Computed values

Calculations on Dy1 Li3 [Fm-3m, cubic] with DFT-LDA (remark: doubtful: the run may have ended in a false, metastable or unconverged electronic or spin state) yield a density of states N(E) averaged over approximately E<sub>F</sub> ± 0.2 eV of 5.558 states/eV per atom, an average v<sub>F</sub> of 0.694 10⁵ m/s and a near-E<sub>F</sub> spin polarization of -80.12 %.

Calculations on Cd3 Mg1 Te4 [I-42m, tetragonal] (-0.75% biaxial strain in the (110) plane) with hybrid DFT (HSE06) yield a theoretical electronic band gap of 1.93 eV.